Simulation summary

the study of a defect (r2SCAN+rVV10, along one configuration coordinate) predicts that a nitrogen atom occupying an oxygen lattice site in orthorhombic barium indate has a defect's Huang-Rhys factor of 18.0 and a room-temperature width of the acceptor's emission band of 0.51 eV.

the study of a defect (r2SCAN+rVV10, along one configuration coordinate) predicts that a gallium atom occupying a germanium lattice site in Ge4Se9 in Pca2_1, orthorhombic has a defect's Huang-Rhys factor of 30.7 and a room-temperature width of the acceptor's emission band of 0.39 eV.

the study of a defect (r2SCAN, along one configuration coordinate) predicts that a calcium atom occupying a lanthanum lattice site in Ba3La4O9 in R3, rhombohedral has a defect's Huang-Rhys factor of 47.0 and a room-temperature width of the acceptor's emission band of 0.756 eV.

the study of a defect (r2SCAN+rVV10, along one configuration coordinate) predicts that a zirconium atom occupying a niobium lattice site in NbSe2Br2 in P-1, triclinic has a defect's Huang-Rhys factor of 9.6 and a room-temperature width of the acceptor's emission band of 0.28 eV.

the study of a defect (r2SCAN+rVV10, along one configuration coordinate) gives N on O's site in Ag2Zn(CO3)2 in R-3 a defect's Huang-Rhys factor of 8.8 and a room-temperature width of the acceptor's emission band of 0.561 eV.

the study of a defect (r2SCAN, along one configuration coordinate) predicts that P on S's site in Mg3HgS4 in P-43m has a defect's Huang-Rhys factor of 14.0 and a room-temperature width of the acceptor's emission band of 0.39 eV.